Computed values

Compound; Symmetry; Method; Result
Sc₂ZnGa; Fm3̄m; DFT-r2SCAN; volume 18.5 Å³ per atom
LuScMn₂Ru₂Si₄; C222; DFT-PBEsol; "density of states within about 0.4 eV of the Fermi level 0.524 states/eV per atom; spin polarisation near the Fermi level -16.32 %; shear modulus (Hill average) 75.66 GPa; Young's modulus (Hill average) 196.4 GPa; highest zone-centre vibration of the computed cell 476.6 cm⁻¹; largest spin moment on one atom 2.438 μB"